Calculated properties

DFT-r2SCAN run on L10 MnPt, dilute solid solution of hafnium (remark: it replaces Mn; with a chemical potential of -1.23 eV for the replaced atom) finished: enthalpy of solution from the pure element = -1.62 eV
DFT-r2SCAN run on La10Si8O3 in P6/mmm, dilute Cu solute (remark: it replaces Si; with a chemical potential of -1.13 eV for the replaced atom) finished: enthalpy of solution from the pure element = -0.11 eV